Calculated properties

HSE06 on r2SCAN geometries gives an O atom (bonded to 3 Zn at 1.89 to 1.92 Å) in amorphous oxide of Ga and Zn in the atomic ratio 1:5 (defect-free, quenched sample 6) (remark: such values missed their lab check; a learned potential made the glass) a quadrupole coupling C_Q of ¹⁷O of 5.50 MHz.
HSE06 hybrid DFT predicts that a S_P-V_In pair in zinc-blende InP (in its lowest form at each charge) has a change in formation energy at a hydrostatic volume change of -1.5% (charge -1, Fermi level at the valence band top) of -97 meV, a change in formation energy at a hydrostatic volume change of +1.5% (charge -1, Fermi level at the valence band top) of 70 meV, a change in formation energy at -2% biaxial strain in the (001) plane in the most favourable orientation (charge -1, Fermi level at the valence band top) of -253 meV, a change in formation energy at +2% biaxial strain in the (001) plane in the most favourable orientation (charge -1, Fermi level at the valence band top) of -87 meV, a change in formation energy at -1% strain under uniaxial stress along [110] in the most favourable orientation (charge -1, Fermi level at the valence band top) of -106 meV and a change in formation energy at +1% strain under uniaxial stress along [110] in the most favourable orientation (charge -1, Fermi level at the valence band top) of -26 meV.
r2SCAN meta-GGA predicts that an O atom (bonded to 1 In, 1 Ga and 2 Zn; 3.77 Å from the defect) at interstitial H (charge -1; as a hydroxyl; nearest metals Zn at 2.5 Å, In at 2.6 Å, Zn at 2.9 Å, In at 2.9 Å and Zn at 3.4 Å) in amorphous In-Ga-Zn-O (In:Ga:Zn = 1:1:4) (remark: such values missed their lab check; a learned potential made the glass; metals trap two of the electrons, and in HSE06 such forms are almost never as stable as charge +1; includes a lasting rearrangement of the glass) has a quadrupole coupling C_Q of ¹⁷O of -2.14 MHz and a field-gradient asymmetry η of 0.80.
harmonic transition-state theory on optB88-vdW//rev-vdW-DF2 gives the reaction RhCp(CO)2* → RhCp(CO)* + CO* on Rh(211) precovered with 7.3 CO per nm² (1.78 nm² cell) (remark: the same calculation in rev-vdW-DF2 missed its lab check on clean surfaces' barriers; may be too fast, as any rise to the separated fragments isn't counted) a log10 of the forward rate constant in s⁻¹ (200 °C) of 11.7, a log10 of the forward rate constant in s⁻¹ (300 °C) of 12.0, a log10 of the forward rate constant in s⁻¹ (400 °C) of 12.1 and a log10 of the reaction probability per collision from the gas (300 °C, if the layer doesn't block it) of 0.0.
HSE06 on r2SCAN geometries predicts that an extra rhodium atom in a low-density model of amorphous SiO2 (mean over cells' lowest sites) (remark: not checked against measurements; the glass is a bond-switching model) has a transition level above valence band (+2/+1) of 1.33 eV, a transition level above valence band (+1/0) of 4.27 eV and a transition level above valence band (0/-1) of 5.70 eV.
HSE06 on r2SCAN geometries predicts that an In atom (neighbours O at 2.08, 2.12, 2.13, 2.16 and 2.19 Å; nearest metal In at 3.07 Å; 2.2 Å from the defect) at an O vacancy (charge +1; the missing O was bonded to 2 In and 1 Ga; nearest metals In at 1.8 Å, In at 2.2 Å, Ga at 2.8 Å, In at 3.2 Å and In at 3.5 Å) in amorphous In-Ga-Zn-O (In:Ga:Zn = 10:1:1) (remark: not checked against measurements; a learned potential made the glass; it may ionize in a larger cell; this method's Ga and In couplings were 30 to 70% too small in two measured radicals; the isotropic part lacks core polarization; this form is never the stable one in HSE06) has an isotropic ¹¹⁵In hyperfine coupling of 138 MHz, a principal ¹¹⁵In hyperfine value (smallest in size) of 124 MHz, a principal ¹¹⁵In hyperfine value (middle in size) of 127 MHz and a principal ¹¹⁵In hyperfine value (largest in size) of 164 MHz.
r2SCAN ΔSCF gives Ga on Si's site next to interstitial Na in α-quartz SiO2 (space group P3221) (charge 0, atom: Ga with 4 O at 1.78 to 1.85 Å, part of the defect) (remark: such values missed their lab check, which had only other elements) a core-level Ga 2p binding-energy shift (relative to Ga on Si's site at charge -1) of 1.24 eV, an initial-state part of the Ga 2p shift (relative to Ga on Si's site at charge -1) of 1.26 eV and a final-state (screening) part of the Ga 2p shift (relative to Ga on Si's site at charge -1) of -0.02 eV.
DD-PBE0 on HSE06 geometries predicts that a Hf_Si-Mg_Si pair in beta-Si3N4 (space group P6_3/m) (charge -1, spin 1/2, about Cs symmetry, nucleus: Si with 4 N at 1.69 to 1.72 Å, 1.69 Å from the atom with the most spin) has a net spin on the atom (in its Voronoi cell) of 0.009 electrons.
HSE06 hybrid DFT predicts that Zn on Al's site near the interface of amorphous Al2O3 on amorphous InGaZnO4 (4.9 Å into the amorphous Al2O3 from interface 2, at a site bonded to 5 O) (remark: one site in one model; involves a charge at which the stack's own anions bond to each other; this method missed its lab check) has an effective correlation energy U (charge 0) of 0.15 eV.
r2SCAN on HSE06 geometries predicts that an Al_In-Mo_In pair in bixbyite In2O3 (charge +2, spin 1/2, on the In site with 6 O at a mean 2.18 Å and the In site with 6 O at a mean 2.19 Å, about C1 symmetry, nucleus: Mo with 6 O at 1.81 to 2.24 Å, part of the defect and with the most spin) has a net spin on the atom (in its Voronoi cell) of 0.805 electrons.
r2SCAN on PBEsol geometries predicts that substitutional Ru on the Zr site at a prismatic ⟨a⟩ edge dislocation in hexagonal Zr (space group P6_3/mmc) (Burgers vector 1/3⟨11-20⟩, line along [0001], glide plane (1-100), one defect per 10.2 Å of line) (remark: this method missed its lab check in other metals) has a binding energy to the dislocation (positive if they attract) of 1.52 eV.
r2SCAN meta-GGA predicts that orthorhombic Rh2Si (space group Pnma) (Co2Si-type structure, axes b < a < c, in shear on (101) along [010], other stresses relaxed) has a strain energy (at 1.4% shear strain) of 0.9 meV/atom, a strain energy (at 3.5% shear strain) of 5.9 meV/atom, a strain energy (at 7% shear strain) of 23.0 meV/atom, a strain energy (at 10.5% shear strain) of 48.7 meV/atom, a strain energy (at 12.2% shear strain) of 63.3 meV/atom and a strain energy (at 14% shear strain) of 77.9 meV/atom.
RPBE//r2SCAN+rVV10 gives the etch step (*GeF)(*Si)2SiF + F(g) → (*GeF)(*Si)SiF2 + *Si• (F• breaking the Si-Si back bond) on Si0.5Ge0.5(100)-(2×1), with one F on each dimer atom (at a site where one Si atom starts bonded to F at 1.59, Si at 2.35, Si at 2.36, Ge at 2.47 Å, 1.22 nm² cell) (remark: not checked against measurements; its electronic state is in doubt; one random arrangement of the alloy) a reaction energy (from the separated reactants to the product) of -3.23 eV and a reaction energy (from the separated reactants to the product, at the best site found) of -3.41 eV.
PBEsol ΔSCF on r2SCAN+rVV10 geometries gives a surface Ti atom (bonded to 8 Si, and to F of the adsorbate; level with the adsorbate-free surface's top heavy atom) beside intact adsorbed SiF2 on clean C54-TiSi2(001) (coverage 0.64 per nm²) (remark: its lab check passed, but had no case like this; the thin slab distorts; the surface is metastable, as it has a lower form; its calibration, in a metal, may not carry over; a bond of the surface opens) a core-level Ti 2p3/2 binding energy (from the Fermi level, calibrated to one measured line) of 453.99 eV.
DD-PBE0 gives interstitial H in amorphous In-Ge oxide (In:Ge = 5:1) (155-atom sample no. 1, Fermi level at the conduction band minimum, against ½H2) (remark: a learned potential made the glass; not checked against measurements) a formation energy at the most stable site (charge +1) of -0.75 eV, a formation energy at the most stable site (charge -1, counting only the hydride at -1) of 0.92 eV and a formation energy at the most stable site (charge -1, as a hydroxyl beside two trapped electrons) of 0.08 eV.
RPBE gives an ordered alloy with Zn substituting for 1 of 16 Mo atoms in Mo (space group Im-3m) (neutral Mo15Zn cell of symmetry Pm-3m) a mean lattice constant a (of the host's cell) of 3.172 Å.
r2SCAN with HSE06 band edges gives Bi on In's site in InAl3P4 (space group P-43m) (an ordered alloy) (remark: spin-orbit coupling matters here, and is left out; the host's gap may be too narrow) a transition level above valence band (+2/+1) of 0.65 eV, a transition level below conduction band (+2/+1) of 1.75 eV, a transition level above valence band (+1/0) of 1.26 eV and a transition level below conduction band (+1/0) of 1.14 eV.
optB88-vdW//rev-vdW-DF2 gives SiH3Cl* → SiH2Cl* + H* on Si-terminated IrSi(011) (b < a < c) with 19.1 Ir nm⁻² preadsorbed (1.57 nm² cell) (remark: the same calculation in rev-vdW-DF2 missed its lab check on clean surfaces' barriers; it may split as it lands; the saddle is mainly another motion than the bond's breaking) an activation barrier from the adsorbed reactant of 0.14 eV.
DLPNO-CCSD(T)/CBS//B3LYP-D4 plus ωB97M-V/SMD solvation predicts that cleavage of the Si–C bond in Si(CH3)(OH)2-CH3, a molecular model of low-k organosilicate glass, by aqueous HF (3 further explicit waters, etchant at 1 mol/L, an alternative to the lowest path found, dissociative path) (remark: this method missed its lab check; rough, as a constrained structure stands in for a saddle) has a Gibbs energy barrier at 25 °C (largest rise from the reactants or any minimum reached first) of 178.7 kJ/mol.
dielectric-dependent range-separated hybrid r2SCAN predicts that one Ni adatom on unsupported puckered single-layer SnSe has a most stable charge with Fermi level in mid gap of 0.00 e, a highest stable charge of 2 e and a lowest stable charge of -1 e.
r2SCAN+rVV10 predicts that the etch step (*Ge)SiF3 + HF(g) → *GeH + SiF4(g) (HF breaking the last Si-Ge back bond) on Ge(111) with a single hydrogen atom chemisorbed on each first-layer germanium atom (1.25 nm² cell) has a Si-F distance at the transition state (a bond that the reaction forms) of 1.86 Å, a Ge-H distance at the transition state (a bond that the reaction forms) of 1.84 Å, a F-H distance at the transition state (a bond that the reaction breaks) of 1.20 Å, a Si-Ge distance at the transition state (a bond that the reaction breaks) of 2.65 Å and a lower bound on the transition state's imaginary frequency of 918 cm-1.
r2SCAN+rVV10 gives m-phase ZrO2 (P21/c) containing germanium at 6.25% and titanium at 6.25% of all cations (stress-free, one quasi-random Zr28Ge2Ti2O64 cell) a mean static permittivity (at fixed strain) of 21.8, a lowest principal static permittivity (at fixed strain) of 17.3, a middle principal static permittivity (at fixed strain) of 22.5 and a highest principal static permittivity (at fixed strain) of 25.6.
DFT (PBEsol) gives Pt diffusion along the Σ11 (113)[1-10] symmetric tilt grain boundary in fcc Ir (remark: the same calculation in r2SCAN missed its lab check) an activation energy including any defect formation (along [1-10]) of 2.89 eV, an activation energy including any defect formation (along [33-2]) of 4.08 eV, an activation energy in the easiest direction minus the bulk's of -1.64 eV and an activation energy in the easiest direction minus the bulk's, plus the segregation energy of -1.82 eV.
LAK on r2SCAN geometries gives N-site-doped InN (P63mc, [O]/([O]+[N]) = 6.25%, N_O = 2.0×10²¹ cm⁻³) (periodic array of neutral dopants, at the undoped r2SCAN lattice, no spin-orbit coupling) (remark: not checked against measurements) a band velocity relative to the undoped band's (corrected for the array's band folding, at the Fermi surface) of 1, a spectral weight kept by the unfolded band (at the Fermi surface) of 93 %, a share of the band on O (at the Fermi surface) of 4.7 % and a share of the band on the replaced atom before doping (at the Fermi surface) of 3.7 %.
r2SCAN meta-GGA gives Sb_Y in cubic Y2O3 (on the Y site with 6 O neighbours at a mean 2.28 Å, net spin 0 μB at charge -2 and 1 μB at charge -3) (remark: it has rearranged away from the named sites; one charge is never the lowest (negative U); one vibration describes it poorly; one charge would lose its carrier to a band; the host also self-traps holes; from an extrapolated curve; such barriers missed their lab check, and real ones can be far lower) a Marcus capture barrier (hole capture at charge -3) of 1.12 eV.
r2SCAN+rVV10 predicts that an antiparallel bilayer of Bi2Te3 sliding from AbCaB CbAcB to AbCaB AcBaC stacking (sites lettered from the bottom, anions in capitals) has a lattice constant (fixed at the lone layer's) of 4.370 Å.
HSE06 hybrid DFT gives an N vacancy with added 2 F near the interface of Al2SiO5 on GaN(0001) (1.5 Å into the GaN from interface 1, the Ga face, (0001), of GaN against Al2SiO5) (remark: one site in one model; the defect moves or rebonds away from this site; not checked against measurements) a binding energy (positive if bound) relative to 2 free F atoms (charge +1 before and after) of 8.63 eV.
HSE06 on r2SCAN geometries gives an O atom (bonded to 1 Ga and 3 Zn; 2.92 Å from the defect) at an O vacancy with one H 2.2 Å away (charge -1; as H on metal; the missing O was bonded to 1 Ga and 3 Zn; the metals nearest to the vacant site are Ga at 1.5 Å, Zn at 1.7 Å, Zn at 1.8 Å, Zn at 2.0 Å and Ga at 3.3 Å) in amorphous oxide of Ga and Zn in the atomic ratio 1:1 (remark: such values missed their lab check; a learned potential made the glass; metals trap two of the electrons) a quadrupole coupling C_Q of ¹⁷O of 2.24 MHz.
HSE06 hybrid DFT gives interstitial O near the Ge(001)/GeO2 interface (0.6 Å into the amorphous GeO2 from interface 1, bonded to 2 Ge at charge 0, bonded to 2 Ge at charge -2) (remark: one site in one model; shallow levels aren't counted; the defect moves or rebonds away from this site) a stable charge across the gap of Ge of 0.00 e.
HSE06 at r2SCAN's lattice gives a Mg_Si-V_C pair in 4H-SiC (4H polytype, charge -1, Cs symmetry, local vibrational mode: the 3rd highest of 3, mostly of atoms other than the defect's Mg, in a phonon gap) (remark: its lab check passed, but had no case like this) a harmonic wavenumber of 686 cm-1.
HSE06 hybrid DFT predicts that an N dangling bond (backed by three Ga) with added F near the interface of Si3N4 on the polar faces of GaN (1.0 Å into the GaN from interface 2, the N face, (000-1), of GaN against Si3N4) (remark: one site in one model; the passivant doesn't stay bonded at the defect; the defect moves or rebonds away from this site; its depth differs with its charge) has a net spin moment (charge state -2) of 0.00 μB, a length of the F atom's shortest bond, to Si (charge state -2) of 1.632 Å and an intrinsic atomic orbital (IAO) charge of the F atom (charge state -2) of -0.54 e.
r2SCAN with HSE06 band edges gives Re_Zr in rhombohedral Pb2ZrTiO6 (space group R3m) (in the growth that favours it most, with chemical potentials relative to the elements of 0 eV for Re and -6.29 eV for Zr) (remark: not checked against measurements) a formation energy with Fermi level at valence band top (charge -3) of 10.01 eV and a formation energy with Fermi level in mid gap of -0.21 eV.